Calculated properties

1. CuPt-ordered AlAs$_{2}$Ga (R3m), +1.5% uniaxial strain along [0001], other dimensions held: PBEsol0 (remark: doubtful: the k-mesh, or the interpolation on it, may be too coarse) calculated electronic band gap 2.2 eV
2. CF$_{2}$Gd$_{2}$ (P$\bar{3}$m1): hybrid DFT (HSE06) calculated electronic band gap 1.4 eV
3. AlInN$_{2}$ (Cm), -0.75% biaxial strain in the (001) plane: DFT (r2SCAN) calculated electronic band gap 1.6 eV [measured: Al0.5In0.5N (alloy, wurtzite, P63mc): optical gap 2.56 eV (film, sputtered on sapphire, degenerate n-type 10^20-10^21 cm-3, Burstein-Moss shifted)]
4. wurtzite MgTe: PW91 calculated electronic band gap 2.4 eV [measured: band gap 3.49 eV (β, wurtzite, direct)]